First-principles data

Crystal	Functional	Remark	Forward activation barrier from the adsorbed reactant [eV]	E_TS − E(gas-phase reactant) [eV]
Mo(110) surface reaction Si(CH3)3(N(CH3)2) → Si(CH3)3 + N(CH3)2 (all species adsorbed)	rev-vdW-DF2	this method missed its lab check; a lower path, on which other bonds change too, may exist; only an estimate, as no saddle converged	0.93	-0.18